Relaxed structures from a DFT study of a Si vacancy near the interface of HfO2/SiO2 on Si(110)

They can include metastable forms and reference structures, such as a clean host or a free molecule. Learned potentials proposed many of the starting structures, and made any amorphous part.

A periodic cell (H4Hf34O130Si121, charge +1, net moment 1 μB), relaxed in r2SCAN:
289
Lattice="10.8885 0 0 0 11.549 0 -0.6497 0.8591 35.8661" pbc="T T T"
Si 2.374 5.834 0.162
Si 7.998 5.989 0.283
Si 1.162 7.9 0.318
Si 6.688 7.972 0.289
Si 2.537 9.847 0.286
Si 6.739 3.941 0.378
Si 7.887 10.031 0.364
Si 6.477 0.366 0.543
Si 2.552 2.103 0.48
Si 1.081 3.916 0.521
Si 8.094 2.03 0.572
Si 1.22 0.179 0.747
Si 3.891 5.946 2.08
Si 5.256 7.889 2.194
Si 5.311 4.04 2.29
Si 9.343 5.974 2.259
Si 10.722 7.915 2.288
Si 3.847 9.804 2.272
Si 9.349 9.865 2.291
Si 5.15 0.197 2.411
Si 3.876 2.147 2.406
Si 10.69 4.043 2.445
Si 9.456 2.073 2.46
Si 10.787 0.156 2.76
Si 2.582 5.982 4.112
Si 6.591 7.86 4.141
Si 6.617 0.163 4.24
Si 7.965 2.092 4.245
Si 6.65 4.083 4.22
Si 8.012 5.982 4.183
Si 1.185 7.894 4.21
Si 7.958 9.779 4.176
Si 2.519 2.133 4.335
Si 1.206 4.084 4.298
Si 2.54 9.811 4.27
Si 1.208 0.193 4.794
Si 5.271 0.19 6.145
Si 3.977 2.165 6.149
Si 5.307 4.078 6.127
Si 3.901 5.973 6.084
Si 9.324 5.99 6.128
Si 5.295 7.851 6.085
Si 10.743 7.883 6.141
Si 9.247 9.692 6.12
Si 3.967 9.777 6.127
Si 9.24 2.287 6.184
Si 10.74 4.067 6.216
Si 1.21 0.209 7.543
Si 2.564 2.111 8.002
Si 6.633 4.074 8.049
Si 1.223 7.905 8.048
Si 6.589 7.868 8.024
Si 2.564 9.832 7.997
Si 7.98 2.107 8.123
Si 1.213 4.043 8.134
Si 2.573 5.96 8.052
Si 7.998 5.979 8.051
Si 7.947 9.791 8.059
Si 6.61 11.737 8.06
Si -0.174 11.724 9.574
Si 9.421 5.991 9.906
Si 5.212 7.882 9.926
Si 9.362 9.828 9.922
Si 3.858 2.115 9.983
Si 9.422 2.103 9.981
Si 5.287 4.005 9.982
Si 3.899 5.925 10.015
Si -0.14 7.917 9.954
Si 3.869 9.839 9.994
Si 5.249 11.745 9.973
Si -0.161 4.062 10.058
Si 1.099 11.725 11.571
Si 6.699 7.887 11.732
Si 2.344 2.152 11.805
Si 6.846 4.001 11.773
Si 8.069 5.989 11.778
Si 8.11 2.038 11.946
Si 1.24 7.865 11.858
Si 2.502 9.849 11.937
Si 8.038 9.832 11.895
Si 6.65 11.764 11.852
Si 2.538 5.929 11.977
Si 1.019 4.061 12.118
Si 5.357 4.07 13.498
Si 5.132 0.429 13.612
Si 3.801 2.325 13.566
Si 5.391 8.005 13.642
Si -0.142 11.715 13.583
Si 4.085 9.91 13.724
Si 4.078 5.999 13.779
Si 9.26 5.991 13.789
Si -0.086 7.772 13.767
Si 9.491 9.689 13.798
Si 9.219 1.889 14.078
Si 10.43 3.986 14.142
O 1.227 11.881 14.546
H 5.826 0.714 14.87
H 8.273 6.212 14.883
O 6.379 8.346 14.904
O 3.247 2.782 15.084
O 5.611 3.914 15.163
O 0.818 7.791 15.168
O 8.758 9.36 15.243
O 3.511 5.469 15.264
O 3.854 9.627 15.34
O 8.245 1.452 15.355
O 0.242 4.233 15.635
Si 4.088 4.013 15.822
Si 7.279 9.233 15.909
O 6.84 10.79 16.086
Si 1.26 11.563 16.13
O 0.431 10.179 16.268
Si 0.891 8.649 16.535
Si 7.622 0.579 16.608
O 2.714 11.366 16.797
O 0.537 1.178 16.928
Si 3.429 9.909 16.86
Si -0.13 4.5 17.183
O 2.374 8.708 17.18
O 9.404 5.384 17.34
O 7.189 8.48 17.315
O 4.034 3.901 17.406
O 6.547 1.428 17.497
O -0.108 8.087 17.642
O 8.806 11.647 17.604
O 10.427 3.155 18.01
O 1.066 5.261 17.967
O 4.501 9.937 18.068
Si 0.5 1.914 18.351
O 7.049 5.891 18.616
Si 8.638 5.757 18.696
O 1.948 2.31 18.977
Si 6.518 1.816 19.085
O 8.98 7.333 19.151
Hf 6.851 7.94 19.163
Si 10.47 8.024 19.21
O 7.306 3.184 19.319
Hf 3.653 3.718 19.338
Hf 9.124 11.144 19.477
O -0.083 0.985 19.581
Si 1.258 5.562 19.575
O 4.775 7.923 19.645
Si 4.219 9.498 19.632
O 5.009 2.063 19.728
O 2.845 5.588 19.811
O 7.712 9.634 19.839
O 7.268 0.626 19.941
O 0.602 7.012 19.936
O 10.375 9.457 19.956
O 8.995 4.991 20.078
O 2.725 9.811 20.111
O 0.58 4.394 20.456
O 5.023 4.783 20.492
Hf 6.999 4.555 20.722
O 5.227 10.155 20.708
O 6.705 6.727 20.994
Hf 1.612 1.464 21.055
O 2.996 2.961 21.119
Hf 4.491 6.648 21.406
O 9.035 11.31 21.514
Hf 6.911 10.775 21.578
O 3.18 12.036 21.77
Hf 10.103 4.673 21.913
Hf 4.592 2.111 21.973
O 6.396 3.063 22.05
O 3.087 7.971 22.003
O 0.722 11.204 21.978
O 9.554 7.45 22.075
Hf 2.493 10.002 22.13
Hf 9.996 9.44 22.213
O 8.082 5.036 22.527
O 7.786 9.213 22.547
O 5.668 12.016 22.62
O 9.456 2.881 22.668
O 1.024 2.16 22.816
O 3.407 5.583 22.787
Hf 7.74 7.137 22.799
O 0.948 8.791 22.939
O 0.528 5.556 22.986
O 5.607 7.412 23.089
Hf 10.141 0.885 23.229
Hf 1.785 6.991 23.45
O 3.762 2.894 23.711
Hf 7.588 2.926 23.743
O 3.801 10.03 23.743
O 8.248 0.997 23.904
O 9.769 10.485 23.878
O 5.987 4.702 24.433
Hf 4.02 4.839 24.525
Hf 4.888 8.501 24.614
O 6.307 10.131 24.628
Hf 4.994 11.688 24.577
Hf 1.913 2.292 24.736
O 6.058 1.894 24.795
O 8.339 6.789 24.753
O 3.334 7.132 24.828
O 0.196 1.137 25.008
O 3.149 0.777 25.259
O 2.084 4.277 25.264
O 0.679 6.821 25.365
Hf 8.294 10.552 25.426
O 7.971 3.541 25.639
Hf 7.16 5.469 26.001
O 5.864 7.095 25.996
O 9.777 9.278 26.044
Hf 9.805 7.384 26.132
O 8.87 12.049 26.505
O 3.893 5.421 26.644
O 4.513 9.248 26.596
O 5.298 11.818 26.642
Hf 6.469 2.358 26.743
Hf 1.75 5.68 26.797
O 1.601 2.049 26.884
O 7.384 9.808 27.075
Hf -0.102 12.069 27.061
O 4.416 2.568 27.192
O 8.587 6.157 27.326
Hf 3.265 0.802 27.41
O 6.235 4.297 27.388
O 1.744 10.844 27.379
Hf 4.455 7.346 27.457
O 0.144 4.675 27.569
O 2.443 7.553 27.611
Hf 5.737 10.203 27.914
O -0.129 7.431 28.002
Hf 1.12 9.056 28.275
Hf 4.405 4.187 28.416
O 6.837 1.707 28.545
O -0.422 1.756 28.502
O 2.465 4.56 28.47
O -0.481 10.482 28.525
Hf 1.043 3.051 28.697
O 5.338 8.512 28.947
Hf 9.768 5.678 28.972
O 4.9 6.067 29.031
O 4.307 11.443 29.018
O 2.636 1.834 29.265
O 8.259 4.614 29.732
O 8.042 11.32 29.658
Si 9.501 10.654 29.867
Si 7.314 1.183 29.983
O 0.199 4.346 30.134
O 1.736 9.004 30.093
O 4.676 3.299 30.322
O 9.173 9.178 30.336
Hf 4.104 1.144 30.592
O 9.737 6.744 30.65
Hf 5.339 7.226 30.64
O 8.349 2.19 30.691
O 6.029 0.925 30.924
O -0.511 11.468 30.958
Si 8.172 3.754 31.09
O 7.209 7.524 31.052
Si 8.769 7.897 31.202
O 3.982 8.411 31.402
Si 2.389 8.519 31.509
O 0.43 2.317 31.649
Si 0.053 3.904 31.701
Si 5.181 4.054 31.718
O 4.804 5.599 31.72
O 6.781 3.92 31.894
O 1.77 7.074 31.914
O 9.395 4.104 32.124
Si -0.212 0.914 32.176
O 3.292 11.799 32.154
O 1.107 4.666 32.664
O 1.991 9.536 32.698
O 4.416 3.108 32.829
O 8.988 8.332 32.752
O 9.346 1.173 33.05
Si 1.279 6.205 33.168
Si 2.285 11.052 33.173
O 0.868 11.825 33.186
O -0.184 6.621 33.697
Si 9.563 7.677 34.083
Si 4.341 3.035 34.451
O 2.272 6.404 34.467
Si 8.943 1.13 34.594
O 2.744 10.966 34.749
O 8.393 6.888 34.882
H 5.156 8.833 34.949
O 8.086 11.32 34.875
O 5.045 1.674 35.007
O 8.145 2.495 34.982
O 2.799 3.008 34.954
O 5.092 4.382 34.987
O 10.226 8.832 35.015
H -0.53 4.591 35.264
O 10.239 1.106 35.538

A periodic cell (H4Hf34O130Si121, charge +2), relaxed in r2SCAN:
289
Lattice="10.8885 0 0 0 11.549 0 -0.6497 0.8591 35.8661" pbc="T T T"
Si 2.373 5.833 0.146
Si 7.992 5.986 0.266
Si 1.16 7.902 0.305
Si 6.679 7.967 0.27
Si 2.541 9.846 0.272
Si 7.87 10.029 0.344
Si 6.732 3.938 0.367
Si 6.468 0.37 0.532
Si 2.541 2.104 0.464
Si 1.073 3.919 0.51
Si 8.09 2.029 0.558
Si 1.215 0.175 0.728
Si 3.89 5.946 2.075
Si 9.333 5.97 2.247
Si 5.253 7.892 2.177
Si 5.305 4.036 2.282
Si 10.716 7.906 2.275
Si 3.844 9.807 2.265
Si 9.351 9.86 2.266
Si 5.144 0.201 2.405
Si 3.862 2.146 2.395
Si 9.448 2.074 2.449
Si 10.685 4.041 2.436
Si 10.78 0.154 2.739
Si 2.583 5.977 4.107
Si 6.582 7.855 4.138
Si 7.941 9.799 4.137
Si 6.603 0.182 4.242
Si 7.966 2.098 4.241
Si 6.64 4.08 4.215
Si 8.003 5.978 4.171
Si 1.185 7.889 4.189
Si 2.507 2.135 4.329
Si 1.196 4.087 4.291
Si 2.537 9.807 4.263
Si 1.198 0.185 4.764
Si 5.258 0.193 6.145
Si 3.962 2.165 6.146
Si 5.302 4.074 6.126
Si 3.898 5.973 6.082
Si 9.3 5.98 6.124
Si 5.286 7.857 6.082
Si 10.771 7.862 6.139
Si 9.125 9.504 6.12
Si 3.955 9.781 6.126
Si 9.239 2.288 6.183
Si 10.736 4.073 6.213
Si 1.192 0.204 7.562
Si 2.55 2.112 8.001
Si 6.587 7.865 8.015
Si 2.558 9.833 8.001
Si 6.595 0.207 8.06
Si 7.983 2.115 8.125
Si 1.205 4.046 8.137
Si 6.626 4.073 8.051
Si 2.574 5.957 8.052
Si 7.994 5.976 8.057
Si 1.224 7.902 8.065
Si 7.934 9.814 8.095
Si 10.707 11.722 9.592
Si 9.415 5.99 9.916
Si 5.213 7.891 9.932
Si 9.366 9.824 9.947
Si 3.849 2.116 9.985
Si 9.412 2.107 9.994
Si 5.282 4.004 9.985
Si 3.9 5.931 10.014
Si -0.142 7.909 9.964
Si 3.863 9.846 9.999
Si 5.245 11.749 9.982
Si -0.163 4.059 10.064
Si 1.094 11.726 11.584
Si 6.695 7.893 11.736
Si 2.337 2.152 11.803
Si 6.837 4.007 11.776
Si 8.066 5.99 11.788
Si 1.237 7.868 11.868
Si 2.506 9.846 11.948
Si 8.037 9.833 11.915
Si 6.644 11.769 11.864
Si 8.106 2.04 11.961
Si 2.539 5.928 11.982
Si 1.013 4.065 12.127
Si 5.35 4.071 13.502
Si 5.127 0.436 13.624
Si 3.789 2.332 13.568
Si -0.14 11.719 13.597
Si 5.394 8.005 13.651
Si 4.088 9.914 13.744
Si 4.069 6.008 13.789
Si 9.253 5.991 13.8
Si -0.082 7.765 13.783
Si 9.496 9.69 13.819
Si 9.212 1.891 14.093
Si 10.43 3.987 14.155
O 1.231 0.352 14.544
H 5.809 0.746 14.883
H 8.263 6.208 14.891
O 6.4 8.347 14.889
O 3.238 2.788 15.079
O 5.602 3.919 15.16
O 0.827 7.78 15.174
O 3.503 5.468 15.262
O 8.767 9.353 15.256
O 8.238 1.455 15.357
O 3.874 9.611 15.352
O 0.244 4.239 15.635
Si 4.08 4.014 15.833
Si 7.281 9.234 15.92
O 6.841 10.794 16.062
Si 1.269 11.565 16.13
O 0.447 10.175 16.237
Si 0.897 8.648 16.54
Si 7.62 0.574 16.618
O 2.729 11.367 16.779
O 0.54 1.169 16.932
Si 3.438 9.908 16.873
Si -0.13 4.503 17.19
O 2.38 8.709 17.182
O 9.401 5.383 17.333
O 7.177 8.482 17.317
O 4.029 3.898 17.408
O 6.542 1.421 17.499
O -0.11 8.101 17.642
O 8.808 11.635 17.597
O 10.43 3.151 18
O 1.066 5.268 17.962
O 4.507 9.943 18.077
Si 0.503 1.913 18.356
O 7.048 5.895 18.608
Si 8.636 5.759 18.694
O 1.95 2.308 18.977
Si 6.516 1.815 19.091
O 8.982 7.334 19.145
Hf 6.85 7.938 19.178
Si 10.47 8.027 19.213
O 7.304 3.184 19.312
Hf 3.656 3.72 19.352
Hf 9.122 11.143 19.484
O -0.085 0.985 19.581
Si 1.261 5.565 19.574
O 4.775 7.924 19.646
Si 4.223 9.5 19.643
O 5.008 2.061 19.73
O 2.847 5.588 19.806
O 7.715 9.634 19.839
O 7.269 0.624 19.941
O 0.608 7.017 19.93
O 10.377 9.46 19.956
O 8.996 4.989 20.072
O 2.729 9.817 20.114
O 0.58 4.396 20.448
O 5.026 4.786 20.494
Hf 7.002 4.553 20.723
O 5.235 10.152 20.717
O 6.712 6.729 20.991
Hf 1.615 1.459 21.06
O 2.997 2.961 21.122
Hf 4.496 6.652 21.416
O 9.037 11.31 21.515
Hf 6.916 10.777 21.59
O 3.184 12.037 21.777
Hf 10.107 4.67 21.913
Hf 4.594 2.113 21.982
O 6.401 3.062 22.048
O 3.091 7.974 22.005
O 0.725 11.204 21.979
O 9.56 7.451 22.07
Hf 2.497 10.002 22.137
Hf 10.002 9.441 22.218
O 8.087 5.037 22.523
O 7.792 9.212 22.549
O 5.671 12.018 22.623
O 9.458 2.881 22.668
O 1.027 2.163 22.816
O 3.41 5.583 22.786
Hf 7.749 7.136 22.802
O 0.953 8.791 22.942
O 0.532 5.555 22.983
O 5.614 7.41 23.087
Hf 10.144 0.887 23.233
Hf 1.787 6.989 23.453
O 3.766 2.897 23.713
Hf 7.591 2.925 23.745
O 3.805 10.03 23.747
O 8.249 0.995 23.903
O 9.773 10.486 23.88
O 5.994 4.702 24.432
Hf 4.026 4.844 24.527
Hf 4.895 8.5 24.616
O 6.313 10.131 24.628
Hf 4.998 11.687 24.58
Hf 1.917 2.296 24.737
O 6.061 1.894 24.796
O 8.347 6.789 24.753
O 3.342 7.128 24.828
O 0.199 1.141 25.009
O 3.153 0.78 25.258
O 2.09 4.28 25.265
O 0.684 6.823 25.364
Hf 8.298 10.553 25.429
O 7.977 3.54 25.639
Hf 7.167 5.468 26.001
O 5.87 7.094 25.995
O 9.783 9.279 26.046
Hf 9.81 7.386 26.132
O 8.873 12.052 26.506
O 3.899 5.422 26.646
O 4.52 9.246 26.595
O 5.301 11.817 26.643
Hf 6.477 2.357 26.744
Hf 1.756 5.683 26.797
O 1.606 2.051 26.883
O 7.391 9.809 27.079
Hf -0.099 12.071 27.061
O 4.423 2.567 27.192
O 8.592 6.159 27.327
Hf 3.269 0.802 27.407
O 6.242 4.296 27.388
O 1.749 10.845 27.378
Hf 4.462 7.346 27.458
O 0.148 4.676 27.569
O 2.451 7.555 27.611
Hf 5.741 10.204 27.914
O -0.121 7.43 28.002
Hf 1.129 9.057 28.271
Hf 4.41 4.189 28.41
O 6.841 1.702 28.547
O -0.414 1.755 28.507
O 2.47 4.564 28.47
O -0.475 10.482 28.524
Hf 1.05 3.053 28.691
Hf 9.774 5.679 28.968
O 4.907 6.067 29.033
O 5.34 8.514 28.95
O 4.311 11.443 29.018
O 2.642 1.837 29.265
O 8.264 4.619 29.736
O 8.051 11.321 29.668
Si 9.509 10.653 29.865
Si 7.32 1.184 29.985
O 0.204 4.342 30.135
O 1.745 9.01 30.092
O 4.685 3.301 30.318
O 9.183 9.177 30.335
Hf 4.111 1.145 30.584
Hf 5.346 7.229 30.635
O 8.354 2.192 30.693
O 9.748 6.741 30.654
O 6.034 0.929 30.928
O -0.496 11.462 30.959
Si 8.176 3.756 31.09
O 7.216 7.521 31.052
Si 8.776 7.894 31.193
O 3.99 8.411 31.411
Si 2.397 8.523 31.504
O 0.439 2.317 31.662
Si 0.055 3.902 31.699
Si 5.188 4.058 31.709
O 4.809 5.602 31.723
O 6.786 3.92 31.899
O 1.773 7.079 31.913
O 9.399 4.102 32.129
Si -0.203 0.911 32.172
O 3.295 11.807 32.156
O 1.106 4.667 32.669
O 8.992 8.331 32.748
O 1.997 9.536 32.701
O 4.416 3.113 32.823
O 9.348 1.167 33.044
Si 1.286 6.206 33.16
Si 2.288 11.054 33.164
O 0.868 11.823 33.197
O -0.168 6.629 33.717
Si 9.566 7.678 34.074
Si 4.332 3.037 34.436
O 2.281 6.4 34.465
Si 8.935 1.124 34.578
O 2.751 10.967 34.748
O 2.79 3.011 34.946
O 8.398 6.885 34.881
H 5.135 8.825 34.94
O 8.068 11.319 34.862
O 5.03 1.677 35.007
O 8.144 2.491 34.977
O 5.078 4.382 34.989
O 10.214 8.837 35.02
H -0.544 4.594 35.259
O 10.219 1.084 35.542

A periodic cell (H4Hf34O130Si121, charge +1, net moment 1 μB), relaxed in r2SCAN:
289
Lattice="10.8885 0 0 0 11.549 0 -0.6497 0.8591 35.8661" pbc="T T T"
Si 2.391 5.838 0.183
Si 8.003 5.988 0.3
Si 1.169 7.9 0.333
Si 6.693 7.966 0.3
Si 2.547 9.849 0.282
Si 6.746 3.944 0.39
Si 7.882 10.03 0.366
Si 6.477 0.369 0.55
Si 2.564 2.114 0.491
Si 8.095 2.031 0.57
Si 1.09 3.927 0.554
Si 1.231 0.189 0.692
Si 3.916 5.944 2.108
Si 5.288 7.899 2.224
Si 5.335 4.037 2.317
Si 9.327 5.975 2.291
Si 10.715 7.912 2.3
Si 3.867 9.795 2.269
Si 9.334 9.858 2.3
Si 5.164 0.196 2.43
Si 3.893 2.151 2.417
Si 9.439 2.074 2.468
Si 10.68 4.041 2.467
Si 10.779 0.156 2.653
Si 2.565 5.969 4.121
Si 7.998 5.981 4.228
Si 1.169 7.879 4.229
Si 6.613 7.895 4.19
Si 2.533 9.79 4.246
Si 8.002 9.81 4.239
Si 6.632 0.173 4.265
Si 2.508 2.132 4.325
Si 8.004 2.084 4.309
Si 1.186 4.072 4.329
Si 6.669 4.051 4.257
Si 1.211 0.169 4.615
Si 5.283 4.061 6.146
Si 3.886 5.965 6.09
Si 5.26 7.856 6.115
Si 3.919 9.821 6.143
Si 5.276 0.193 6.172
Si 3.936 2.132 6.167
Si 10.704 4.045 6.241
Si 9.342 5.969 6.154
Si 10.713 7.877 6.158
Si 9.339 9.803 6.21
Si 9.364 2.1 6.26
Si 10.712 11.698 6.644
Si 6.569 7.854 8.039
Si 7.95 2.138 8.122
Si 2.642 2.211 8.095
Si 6.605 4.065 8.075
Si 2.586 5.945 8.072
Si 7.979 5.965 8.055
Si 1.187 7.889 8.071
Si 2.651 9.684 8.094
Si 7.915 9.759 8.075
Si 6.618 11.736 8.087
Si 1.185 4.043 8.155
Si -0.15 11.691 9.395
Si 9.423 2.074 9.949
Si 9.402 5.975 9.912
Si 5.226 7.851 9.948
Si 9.358 9.829 9.913
Si 3.901 2.14 10.046
Si 5.309 4.031 10.021
Si 3.887 5.919 10.049
Si -0.161 7.9 9.98
Si 5.266 11.751 9.999
Si -0.176 4.044 10.077
Si 3.901 9.835 10.063
Si 1.096 11.719 11.482
Si 6.72 7.885 11.746
Si 2.336 2.144 11.812
Si 6.875 3.999 11.792
Si 8.086 5.982 11.803
Si 8.131 2.02 11.936
Si 1.23 7.854 11.874
Si 8.055 9.833 11.902
Si 6.659 11.757 11.879
Si 2.53 5.924 12
Si 2.485 9.842 11.956
Si 1.014 4.055 12.129
Si 5.365 4.048 13.501
Si -0.134 11.714 13.533
Si 5.128 0.418 13.631
Si 3.792 2.31 13.573
Si 5.402 8.001 13.645
Si 4.082 9.897 13.734
Si 4.091 5.988 13.782
Si 9.268 5.987 13.813
Si -0.081 7.766 13.787
Si 9.505 9.687 13.801
Si 9.227 1.883 14.068
Si 10.436 3.978 14.15
O 1.233 11.894 14.5
H 5.795 0.703 14.903
H 8.274 6.204 14.902
O 6.394 8.352 14.899
O 3.247 2.776 15.091
O 5.616 3.894 15.166
O 0.832 7.783 15.182
O 8.767 9.381 15.248
O 8.256 1.434 15.342
O 3.528 5.461 15.268
O 3.868 9.588 15.348
O 0.253 4.224 15.64
Si 4.095 4.002 15.827
Si 7.288 9.238 15.912
O 6.839 10.791 16.097
Si 1.275 11.575 16.087
O 0.449 10.189 16.225
Si 0.895 8.664 16.535
Si 7.632 0.578 16.607
O 2.734 11.377 16.744
O 0.557 1.18 16.906
Si 3.434 9.915 16.858
Si -0.119 4.493 17.188
O 2.369 8.729 17.198
O 9.416 5.38 17.344
O 7.197 8.477 17.314
O 4.042 3.895 17.41
O 6.561 1.436 17.494
O -0.119 8.123 17.64
O 8.816 11.648 17.602
O 10.44 3.146 18.009
O 1.077 5.26 17.965
O 4.5 9.954 18.071
Si 0.515 1.902 18.338
O 7.057 5.89 18.614
Si 8.646 5.757 18.697
O 1.958 2.302 18.973
Si 6.524 1.818 19.084
O 8.987 7.332 19.151
Hf 6.856 7.939 19.163
Si 10.472 8.031 19.209
O 7.314 3.184 19.321
Hf 3.657 3.718 19.341
Hf 9.127 11.144 19.477
O -0.07 0.971 19.566
Si 1.267 5.568 19.573
O 4.78 7.93 19.64
Si 4.223 9.504 19.632
O 5.014 2.065 19.725
O 2.853 5.593 19.811
O 7.714 9.635 19.838
O 7.271 0.625 19.939
O 0.613 7.022 19.922
O 10.376 9.459 19.963
O 9.001 4.991 20.079
O 2.729 9.815 20.113
O 0.587 4.403 20.454
O 5.027 4.784 20.492
Hf 7.003 4.556 20.723
O 5.231 10.158 20.711
O 6.708 6.729 20.992
Hf 1.617 1.458 21.052
O 2.998 2.959 21.118
Hf 4.493 6.65 21.404
O 9.039 11.313 21.513
Hf 6.915 10.778 21.58
O 3.184 12.036 21.771
Hf 10.108 4.672 21.913
Hf 4.595 2.113 21.974
O 6.4 3.064 22.05
O 3.089 7.972 22.001
O 0.725 11.204 21.977
O 9.558 7.451 22.074
Hf 2.496 10.002 22.131
Hf 10 9.441 22.215
O 8.086 5.038 22.525
O 7.791 9.215 22.548
O 5.671 12.018 22.619
O 9.457 2.882 22.668
O 1.027 2.161 22.811
O 3.412 5.584 22.784
Hf 7.744 7.137 22.799
O 0.952 8.791 22.94
O 0.532 5.556 22.986
O 5.611 7.413 23.086
Hf 10.144 0.887 23.228
Hf 1.789 6.99 23.45
O 3.765 2.896 23.71
Hf 7.59 2.925 23.744
O 3.802 10.029 23.744
O 8.248 0.996 23.901
O 9.775 10.489 23.878
O 5.99 4.701 24.434
Hf 4.023 4.842 24.524
Hf 4.893 8.5 24.614
O 6.308 10.132 24.625
Hf 4.993 11.687 24.576
Hf 1.915 2.295 24.734
O 6.059 1.892 24.794
O 8.342 6.782 24.751
O 3.34 7.13 24.826
O 0.197 1.142 25.006
O 3.148 0.779 25.255
O 2.087 4.279 25.262
O 0.684 6.82 25.364
Hf 8.295 10.552 25.423
O 7.972 3.539 25.64
Hf 7.163 5.466 26.004
O 5.868 7.094 25.995
O 9.768 9.269 26.035
Hf 9.807 7.378 26.129
O 8.875 12.048 26.5
O 3.897 5.42 26.644
O 4.516 9.246 26.594
O 5.292 11.817 26.639
Hf 6.468 2.357 26.742
Hf 1.754 5.679 26.797
O 1.603 2.052 26.883
O 7.384 9.817 27.075
Hf -0.099 12.071 27.059
O 4.418 2.569 27.193
O 8.59 6.156 27.326
Hf 3.265 0.803 27.409
O 6.238 4.295 27.391
O 1.745 10.845 27.378
Hf 4.459 7.345 27.457
O 0.147 4.677 27.57
O 2.447 7.552 27.608
Hf 5.735 10.205 27.914
O -0.127 7.432 27.999
Hf 1.123 9.054 28.274
Hf 4.408 4.187 28.419
O 6.837 1.691 28.539
O -0.419 1.758 28.5
O 2.468 4.561 28.47
O -0.483 10.476 28.516
Hf 1.045 3.053 28.698
O 5.341 8.513 28.945
Hf 9.772 5.681 28.975
O 4.904 6.067 29.031
O 4.305 11.443 29.016
O 2.638 1.836 29.264
O 8.26 4.621 29.732
O 8.047 11.316 29.663
Si 9.508 10.653 29.864
Si 7.318 1.179 29.98
O 0.202 4.347 30.136
O 1.736 8.989 30.091
O 4.677 3.3 30.326
O 9.19 9.181 30.352
Hf 4.106 1.143 30.59
Hf 5.346 7.228 30.639
O 8.35 2.194 30.677
O 9.742 6.745 30.653
O 6.031 0.925 30.921
O -0.493 11.475 30.938
Si 8.174 3.755 31.087
O 7.215 7.532 31.052
Si 8.776 7.898 31.211
O 3.985 8.409 31.398
Si 2.391 8.511 31.509
O 0.429 2.32 31.652
Si 0.055 3.906 31.705
Si 5.185 4.056 31.722
O 4.812 5.601 31.718
O 6.785 3.918 31.893
O 1.779 7.068 31.926
O 9.395 4.104 32.123
O 3.292 11.799 32.149
Si -0.214 0.912 32.168
O 1.109 4.665 32.67
O 1.99 9.535 32.69
O 4.422 3.117 32.839
O 8.99 8.323 32.764
O 9.323 1.154 33.02
Si 1.286 6.201 33.183
Si 2.284 11.049 33.166
O 0.866 11.821 33.176
O -0.178 6.617 33.709
Si 9.571 7.674 34.097
Si 4.343 3.051 34.461
O 2.276 6.4 34.483
Si 8.946 1.132 34.574
O 2.749 10.955 34.739
O 8.407 6.886 34.906
O 8.107 11.319 34.894
O 5.032 1.684 35.023
O 8.145 2.49 34.98
O 2.799 3.039 34.958
O 5.096 4.395 34.997
H 5.134 8.814 34.98
O 10.24 8.831 35.023
H -0.513 4.604 35.289
O -0.605 1.14 35.451
